Formula & Symmetry & Case & Functional & Result \\
\hline
Ba$_2$CuZnO$_4$ & P4/mmm & neutral oxygen vacancy (VO) (5-fold site), 32-site supercell & HISS & DOS within ~0.4 eV of E$_F$ 0.077 states/eV per atom \\
Sr3Cu9Al2 & C2/m & Fe substituting for Cu (4-fold site), 1 in 18 & PBEsol & DOS within ~0.4 eV of E$_F$ 0.483 states/eV per atom; spin polarisation near the Fermi level -11.09 %; maximum spin magnetic moment on a single atom 2.277 μ_B \\
Hf5Zr3N2 & C2/c & neutral Hf vacancy (12-fold site), 40-atom cell & HSE06 & DOS within ~0.4 eV of E$_F$ 0.676 states/eV per atom \\
purple plague (AuAl$_2$) & - & gold-site germanium (GeAu), 1/8 substitution & LDA & DOS within ~0.4 eV of E$_F$ 0.255 states/eV per atom \\
Au$_5$Ag$_4$In$_2$ & Pbam & neutral gold on the indium site (AuIn), 44-site supercell & HSE06 & DOS within ~0.4 eV of E$_F$ 0.240 states/eV per atom \\
Sr$_5$Zn$_6$ & Cmmm & neutral zinc vacancy (VZn) (site 2 of 3), 33-site supercell & r2SCAN & DOS within ~0.4 eV of E$_F$ 0.809 states/eV per atom \\
Ca5Cu2Cd & Fmmm & Sr substituting for Ca (9-fold site), 1 in 20 & HSE06 & DOS within ~0.4 eV of E$_F$ 0.556 states/eV per atom \\
Mg$_6$Y$_3$ScCo$_4$ & Cm & - & r2SCAN & DOS within ~0.4 eV of E$_F$ 0.755 states/eV per atom; mixing enthalpy with respect to Cmmm Mg$_3$Y$_2$Co$_2$ and Cmmm Mg$_3$Sc$_2$Co$_2$ 9.840 meV per atom \\